Relaxed structures from a DFT study of Be (P63/mmc); in tension along [2-1-10]

They can include metastable forms, forms that only their symmetry keeps from distorting, and reference structures, such as a clean host or a free molecule. Many lattices were held, and may come from another functional.

The crystal (Be), relaxed in r2SCAN with its tensile strain held at 1% and its other strains free:
{"group": "Cmcm", "cell": {"a": 2.286, "b": 3.915, "c": 3.569}, "sites": [["Be", "4c", 0, 0.1676, 0.75]]}

The crystal (Be), relaxed in r2SCAN with its tensile strain held at 2.5% and its other strains free:
{"group": "Cmcm", "cell": {"a": 2.32, "b": 3.909, "c": 3.568}, "sites": [["Be", "4c", 0, 0.1692, 0.75]]}

The crystal (Be), relaxed in r2SCAN with its tensile strain held at 5% and its other strains free:
{"group": "Cmcm", "cell": {"a": 2.376, "b": 3.893, "c": 3.563}, "sites": [["Be", "4c", 0, 0.328, 0.25]]}

The crystal (Be), relaxed in r2SCAN with its tensile strain held at 7.5% and its other strains free:
{"group": "Cmcm", "cell": {"a": 2.433, "b": 3.873, "c": 3.555}, "sites": [["Be", "4c", 0, 0.3248, 0.25]]}

The crystal (Be), relaxed in r2SCAN with its tensile strain held at 10% and its other strains free:
{"group": "Cmcm", "cell": {"a": 2.489, "b": 3.843, "c": 3.545}, "sites": [["Be", "4c", 0, 0.3209, 0.75]]}

The crystal (Be), relaxed in r2SCAN with its tensile strain held at 15% and its other strains free:
{"group": "Cmcm", "cell": {"a": 2.603, "b": 3.729, "c": 3.507}, "sites": [["Be", "4c", 0, 0.306, 0.25]]}

The crystal (Be), relaxed in r2SCAN with its tensile strain held at 13.75% and its other strains free:
{"group": "Cmcm", "cell": {"a": 2.574, "b": 3.769, "c": 3.519}, "sites": [["Be", "4c", 0, 0.1889, 0.25]]}

The crystal (Be), relaxed in r2SCAN with its tensile strain held at 12.5% and its other strains free:
{"group": "Cmcm", "cell": {"a": 2.546, "b": 3.799, "c": 3.529}, "sites": [["Be", "4c", 0, 0.3149, 0.25]]}

The crystal (Be), relaxed in r2SCAN with its tensile strain held at 14.68% and its other strains free:
{"group": "Cmcm", "cell": {"a": 2.595, "b": 3.747, "c": 3.511}, "sites": [["Be", "4c", 0, 0.3087, 0.25]]}

The crystal (Be), relaxed in r2SCAN with its tensile strain held at 14.37% and its other strains free:
{"group": "Cmcm", "cell": {"a": 2.588, "b": 3.752, "c": 3.513}, "sites": [["Be", "4c", 0, 0.3089, 0.25]]}

The crystal (Be), relaxed in PBEsol with its tensile strain held at 1% and its other strains free:
{"group": "Cmcm", "cell": {"a": 2.28, "b": 3.907, "c": 3.559}, "sites": [["Be", "4c", 0, 0.1676, 0.75]]}

The crystal (Be), relaxed in PBEsol with its tensile strain held at 2.5% and its other strains free:
{"group": "Cmcm", "cell": {"a": 2.314, "b": 3.899, "c": 3.557}, "sites": [["Be", "4c", 0, 0.331, 0.25]]}

The crystal (Be), relaxed in PBEsol with its tensile strain held at 5% and its other strains free:
{"group": "Cmcm", "cell": {"a": 2.371, "b": 3.883, "c": 3.551}, "sites": [["Be", "4c", 0, 0.1716, 0.75]]}

The crystal (Be), relaxed in PBEsol with its tensile strain held at 7.5% and its other strains free:
{"group": "Cmcm", "cell": {"a": 2.427, "b": 3.863, "c": 3.543}, "sites": [["Be", "4c", 0, 0.1747, 0.75]]}

The crystal (Be), relaxed in PBEsol with its tensile strain held at 10% and its other strains free:
{"group": "Cmcm", "cell": {"a": 2.484, "b": 3.835, "c": 3.532}, "sites": [["Be", "4c", 0, 0.3218, 0.25]]}

The crystal (Be), relaxed in PBEsol with its tensile strain held at 15% and its other strains free:
{"group": "Cmcm", "cell": {"a": 2.596, "b": 3.73, "c": 3.495}, "sites": [["Be", "4c", 0, 0.1912, 0.75]]}

The crystal (Be), relaxed in PBEsol with its tensile strain held at 12.5% and its other strains free:
{"group": "Cmcm", "cell": {"a": 2.54, "b": 3.793, "c": 3.516}, "sites": [["Be", "4c", 0, 0.3165, 0.25]]}

The crystal (Be), relaxed in PBEsol with its tensile strain held at 13.2% and its other strains free:
{"group": "Cmcm", "cell": {"a": 2.556, "b": 3.779, "c": 3.511}, "sites": [["Be", "4c", 0, 0.1853, 0.75]]}

The crystal (Be), relaxed in RPBE with its tensile strain held at 1% and its other strains free:
{"group": "Cmcm", "cell": {"a": 2.306, "b": 3.951, "c": 3.593}, "sites": [["Be", "4c", 0, 0.3325, 0.75]]}

The crystal (Be), relaxed in RPBE with its tensile strain held at 2.5% and its other strains free:
{"group": "Cmcm", "cell": {"a": 2.34, "b": 3.944, "c": 3.59}, "sites": [["Be", "4c", 0, 0.3311, 0.25]]}

The crystal (Be), relaxed in RPBE with its tensile strain held at 5% and its other strains free:
{"group": "Cmcm", "cell": {"a": 2.397, "b": 3.928, "c": 3.585}, "sites": [["Be", "4c", 0, 0.3286, 0.25]]}

The crystal (Be), relaxed in RPBE with its tensile strain held at 7.5% and its other strains free:
{"group": "Cmcm", "cell": {"a": 2.454, "b": 3.908, "c": 3.576}, "sites": [["Be", "4c", 0, 0.3257, 0.25]]}

The crystal (Be), relaxed in RPBE with its tensile strain held at 10% and its other strains free:
{"group": "Cmcm", "cell": {"a": 2.512, "b": 3.881, "c": 3.566}, "sites": [["Be", "4c", 0, 0.3224, 0.25]]}

The crystal (Be), relaxed in RPBE with its tensile strain held at 12.5% and its other strains free:
{"group": "Cmcm", "cell": {"a": 2.569, "b": 3.847, "c": 3.549}, "sites": [["Be", "4c", 0, 0.3182, 0.25]]}

The crystal (Be), relaxed in RPBE with its tensile strain held at 15% and its other strains free:
{"group": "Cmcm", "cell": {"a": 2.626, "b": 3.786, "c": 3.528}, "sites": [["Be", "4c", 0, 0.3109, 0.25]]}

The crystal (Be), relaxed in RPBE with its tensile strain held at 17.5% and its other strains free:
{"group": "I4/mmm", "cell": {"a": 2.459, "c": 2.683}, "sites": [["Be", "2a", 0, 0, 0]]}

The crystal (Be), relaxed in RPBE with its tensile strain held at 13.7% and its other strains free:
{"group": "Cmcm", "cell": {"a": 2.596, "b": 3.818, "c": 3.539}, "sites": [["Be", "4c", 0, 0.3147, 0.25]]}
